Calculated properties

1. C13H12Br2N2OZn (P-1): r2SCAN+rVV10 electron effective mass 20.00 m_e
2. BiSbTe3 (R3m): r2SCAN+rVV10 electron effective mass 0.18 m_e